B_Ti in a-Ti₄₇N₃₃O₂₀, avg. over sites by PBEsol on r2SCAN geometries (remark: not checked against measurements; a learned potential made the glass; only 2 sites gave a value; sites were chosen for an easy hop of the host's atom) → vacancy-mediated migration barrier into an adjacent Ti vacancy 0.64 eV
Au_Ti in a-TiB₂, avg. over sites by r2SCAN (remark: not checked against measurements; a learned potential made the glass; other atoms move most in some hops; some hops don't start from their lowest state; some hops end in hardly any well; sites were chosen for an easy hop of the host's atom) → vacancy-mediated migration barrier into an adjacent Ti vacancy 0.83 eV